Computed values

When Dy₂PmS₆Tl₃ in C2/m, monoclinic is calculated with r2SCAN+rVV10, the electron effective mass along [100] is 0.74 m₀, the electron effective mass m_e* along the b direction is 0.80 m₀ and the effective electron mass along c* is 2.2 m₀.

We ran r2SCAN on BaIrMnP₂ in I4̄m2, tetragonal and found that its volume per atom is 20.0 A^3/atom.